Computed values

Mg2HgZnTe4 (P-4m2) / DFT-r2SCAN / lattice parameter a 4.542 Å / c 12.76 Å
ScSe2 (C2/m, No. 12), (001) face, 15.7 Å film / HISS / calculated E_g^dir 2.391 eV
MgScZrIr (F-43m, No. 216), (110) face, 9.4 Å film / DFT-PBEsol / surface energy γ 1.30 J/m²
BaRhIrSn2 (I-4m2) / rMS-RPBEl / mean density of states in a window of roughly ±0.2 eV centred on E_F 0.380 states/eV per atom
Ag4Zn2Al (Cmmm, No. 65), In substitutional on Al (In_{Al}), 1 in 4 / DFT-r2SCAN (remark: doubtful) / mean density of states in a window of roughly ±0.4 eV centred on E_F 0.261 states/eV per atom
AlBN2 (P-4m2, No. 115) / DFT-HSE06 / lattice parameter a 2.787 Å / c 8.190 Å / density 3.437 g/cm3 / average nearest-neighbor distance ⟨d_NN⟩ 1.708 Å / smallest interatomic separation 1.635 Å
Nb2W3MoC6 (Pmm2, No. 25), P substitutional on C (P_{C}) (site 4 of 6), 8.33% P / DFT-r2SCAN / lattice parameter a 2.875 Å / b 2.987 Å / c 15.58 Å / average distance from the dopant site to its 6 nearest neighbors 2.352 Å / change in cell volume per atom 3.498 %
Zr2AlN (R-3m, No. 166), (11-20) face, 9.6 Å film / DFT-HSE06 / work function Φ 3.10 eV
TaNb4 (I4/m, No. 87) / DFT-HSE06 / mean density of states in a window of roughly ±0.4 eV centred on E_F 1.156 states/eV per atom
diiron silicide (P-3m1, No. 164), Mo substitutional on Si (Mo_{Si}), 1 in 12 / DFT-PBEsol / mean density of states in a window of roughly ±0.4 eV centred on E_F 0.693 states/eV per atom / spin polarization around the Fermi energy 20.42 % / cell spin magnetic moment 25.23 μB / maximum local spin moment 2.556 μB
Zr2GaSb3 (P-4m2, No. 115), neutral antisite Ga on the Zr sublattice (Ga_{Zr}), 24-atom cell / DFT-r2SCAN / mean density of states in a window of roughly ±0.4 eV centred on E_F 0.463 states/eV per atom
RuRh5Pd2 (I4/mmm, No. 139), neutral Ru vacancy (V_{Ru}), 32-atom cell / optPBE-vdW / mean density of states in a window of roughly ±0.4 eV centred on E_F 1.373 states/eV per atom
HfNb2IrO8 (Cmmm, No. 65), neutral antisite Hf on the Nb sublattice (Hf_{Nb}), 24-atom cell / HISS / mean density of states in a window of roughly ±0.4 eV centred on E_F 0.068 states/eV per atom
UO3 (Pm-3m) / DFT-PBEsol / lattice parameter a 4.128 Å / density 6.752 g/cm3 / average nearest-neighbor distance ⟨d_NN⟩ 2.064 Å / U–neighbour distance averaged over the 6 closest atoms 2.064 Å; vs experimental value: a = 4.156 Å (ReO3 type), density 6.7 g/cm³ (δ, cubic)
HgZn4S3Se2 (Imm2, No. 44), (100) face, 7.9 Å film / DFT-HSE06 / calculated E_g^dir 2.433 eV
K2NbCl6 (P-3m1) / r2SCAN+SOC / volume 26.8 Å³/atom
ScPtZn (P31m, No. 157), neutral antisite Sc on the Zn sublattice (Sc_{Zn}), 27-atom cell, from the pure elements / DFT-r2SCAN / defect formation energy -0.31 eV
Pb5SSe4 (I4/m), Sb substituting for Pb (next to 2 S and 4 Se), 1 in 15 / DFT-HSE06 (remark: doubtful: it includes the strain energy of another functional's geometry) / substitution energy 1.68 eV
CaPtAl, (100)-oriented film, about 7 Å thick, with Sn for the outermost Al / HISS+SOC / calculated band gap 0.00 eV
TaRhP (Pnma, No. 62), (001) face, 7.1 Å film / HISS / mean density of states in a window of roughly ±0.2 eV centred on E_F 0.376 states/eV per atom
SrZnBiH (P3m1, No. 156) / DFT-HSE06 / calculated largest energy gap near the Fermi level 1.114 eV / calculated energy separation between the highest filled and lowest empty states 1.114 eV
Hf3Ir2CuAl3 (P-62m, No. 189), (10-10) face, 6.2 Å film / DFT-PBEsol / work function Φ 4.23 eV
ScZr2Zn6 (P6/mmm, No. 191), (10-10) face, 6.4 Å film / DFT (LDA) / work function Φ 4.53 eV
BaPd4BiP2 (P4/mmm, No. 123) / DFT-r2SCAN / mean density of states in a window of roughly ±0.4 eV centred on E_F 0.583 states/eV per atom